formula, symmetry, case, method, remark, defect formation energy [eV]
Ga6P3As2Sb, Pm, "neutral P vacancy (site 2 of 3), 24-atom cell, from the pure elements", MACE-MPA-0 (machine-learned potential), -, 2.29
Sr₂Ag₄In₃Al, "P4̄m2, tetragonal", "neutral Va_Sr, 30-atom supercell, elemental reference states", SevenNet-0 (machine-learned potential), -, 2.37
IrPt₂Al₃, "I4/mmm, tetragonal", "neutral Va_Al (next to 4 Al, 2 Ir and 6 Pt), 24-atom supercell, elemental reference states", OFR2, doubtful: it includes the strain energy of another functional's geometry, 1.61
In₃AlSb₄, "C2, monoclinic", "neutral Al_Sb (next to 2 Al and 2 In), 48-atom supercell, elemental reference states", PBEsol, doubtful, 1.79
TiNi₅As, "P4/mmm, tetragonal", "neutral Va_Ti, 28-atom supercell, elemental reference states", N12, doubtful: it includes the strain energy of another functional's geometry, 3.15
Ba5SbP2, Fmmm, "neutral Sb vacancy, 32-atom cell, from the pure elements", vdW-DF-cx, doubtful: it includes the strain energy of another functional's geometry, 5.05
Ti6Ga2N, P4/mmm, "neutral N vacancy, 36-atom cell, from the pure elements", PBEsol, -, 4.10
Sn4TeS7, -, "neutral S vacancy (site 3 of 3) in a sheet, 36-atom cell, from the pure elements", AM05, doubtful: it includes the strain energy of another functional's geometry, 1.92
Ir₄Ga₃Al, "P4/mmm, tetragonal", "neutral Hᵢ, 32-atom supercell, elemental reference states", HSE06, doubtful: it includes the strain energy of another functional's geometry, 1.10
IrCuAl₆, "P4/mmm, tetragonal", "neutral Al_Ir, 32-atom supercell, elemental reference states", r2SCAN+rVV10, -, 1.82
Sn₂GeSi₁₁, "Cm, monoclinic", "neutral Va_Si (site 11 of 11), 42-atom supercell, elemental reference states", PBEsol, doubtful, 2.92
Ti₃SiO₈, "Pm, monoclinic", "neutral Va_O (site 4 of 8), 24-atom supercell, elemental reference states", MACE-MPA-0+D3(BJ) (machine-learned potential), -, 3.78
Ti₃CN₂, "P4/nmm, tetragonal", "neutral Va_N (site 2 of 2), 48-atom supercell, elemental reference states", PBEsol, -, 2.86
B6N5P, Pmm2, "neutral B vacancy (site 2 of 4), 48-atom cell, from the pure elements", vdW-DF3-opt2, doubtful: it includes the strain energy of another functional's geometry, 5.09
ZrFe₅Ga₇, "C2, monoclinic", "neutral Va_Ga (next to 6 Fe, 7 Ga and 1 Zr), 26-atom supercell, elemental reference states", PBEsol, doubtful: it relaxed to a cell whose proportions differ from the given one's by over 8%, 1.86
TiNbSi₂As₂, "P4mm, tetragonal", "neutral Va_As (next to 4 As, 4 Nb and 1 Ti), 24-atom supercell, elemental reference states", r2SCAN, -, 2.93
Sr₂MgGa₃Sn₄, "C222, orthorhombic", "neutral Va_Sn (site 2 of 3), 30-atom supercell, elemental reference states", PBEsol, doubtful, 0.15
TaNbW₁₄, "Cmmm, orthorhombic", "neutral Ta_W (site 2 of 6), 32-atom supercell, elemental reference states", SG4, doubtful: it includes the strain energy of another functional's geometry, -0.37
Si₈Ge₅Sn₃, "P1, triclinic", "neutral Va_Si (site 6 of 8), 32-atom supercell, elemental reference states", BEEF-vdW, doubtful: it includes the strain energy of another functional's geometry, 0.44
Sc₄Ag₂InAl, "R3̄m, rhombohedral", "neutral In_Ag, 32-atom supercell, elemental reference states", PBEsol, -, -0.30
ZrFe6Ge6, P6/mmm, "neutral Fe-on-Ge antisite (site 2 of 3), 39-atom cell, from the pure elements", r2SCAN, not the ground state; doubtful: it includes the strain energy of another functional's geometry, 0.37
Fe₃Pt, "Pm3̄n, cubic", "neutral Va_Fe, Fe-rich environment, 32 atoms per supercell", r2SCAN+rVV10, -, 1.83
TiWRu3Co3, P-4m2, "neutral Ru-on-Ti antisite, 32-atom cell, from the pure elements", MACE-MPA-0 (machine-learned potential), -, 2.10
CaScCuS₂Te, "Cmcm, orthorhombic", "neutral Te_S, 36-atom supercell, elemental reference states", PBEsol, -, 1.21
Ca₄InSb, "P4/mmm, tetragonal", "neutral Va_Ca, 24-atom supercell, elemental reference states", PBEsol, -, 1.70
Zr6CoSn2, P-62m, "neutral Zr-on-Sn antisite, 27-atom cell, from the pure elements", PBEsol, -, 1.82
Sn₃Ge₂Se₁₀, "P3̄m1, trigonal", "neutral Ge_Se (site 1 of 5), 45-atom supercell, elemental reference states", rVV10, -, 0.89
Rb3As2, C2/c, "neutral Li interstitial, 30-atom cell, As-rich", PBEsol, -, -0.16
CaFe2Ni3, P6/mmm, "neutral Ca interstitial, 36-atom cell, from the pure elements", SevenNet-0 (machine-learned potential), -, 1.04
Ca6GeO8, Fm-3m, "neutral Ca vacancy, 30-atom cell, from the pure elements", PBEsol, -, 8.65
TaSn3S2Se6, P3m1, "neutral Se-on-Sn antisite (site 3 of 3), 48-atom cell, from the pure elements", rVV10, -, 1.63
In₆AlP₅Sb₂, "R3m, rhombohedral", "neutral Va_P (site 5 of 5), 42-atom supercell, elemental reference states", LDA, doubtful: it includes the strain energy of another functional's geometry, 2.56